First-principles data

amorphous InGaZnO<sub>4</sub>, Zn atom (bonded to 4 O; 3.37 Å from the defect) at an O vacancy holding one H (charge +1; as H on metal; the missing O was bonded to 1 Ga and 2 Zn; nearest metals Zn at 1.9 Å, Zn at 2.1 Å, Ga at 2.1 Å, Zn at 2.8 Å and In at 3.3 Å) by r2SCAN meta-GGA (remark: not checked against measurements; a learned potential made the glass; includes a lasting rearrangement of the glass; without the cell's charged background, about 0.2 eV higher per unit of positive charge; with the core hole its sign may differ) -> Zn 1s BE shift (initial state only) vs. mean Zn BE of the defect-free film -0.16 eV, Zn 1s binding energy shift in the initial-state approximation, relative to the same atom without the defect -0.17 eV